Calculated properties

| crystal | symmetry | system | method | result |
|---|---|---|---|---|
| Ti4RuPd | P4/mmm | -1% biaxial strain in the (001) plane | r2SCAN | energy relative to the unstrained cell 2.897 meV/atom; mean in-plane stress, positive in tension -2.749 GPa |
| Ag$_{3}$PS$_{4}$ | P$\bar{4}$3m, No. 215 | +1.5% (111) biaxial strain | PBEsol | energy relative to the unstrained cell 2.407 meV/atom; mean in-plane stress, positive in tension 1.227 GPa |
| TiNBr | R-3m | -2% uniaxial strain along [11-20] | MACE-MPA-0+D3(BJ) (machine-learned potential) | energy relative to the unstrained cell 2.127 meV/atom; uniaxial stress, positive in tension -2.066 GPa |
| Li$_{2}$O | Fm$\bar{3}$m, No. 225 | shear strain of +6.75% between the [001] and [110] directions | PET-OMat-S+D3(BJ) (machine-learned potential) | energy relative to the unstrained cell 7.719 meV/atom; shear stress 4.752 GPa |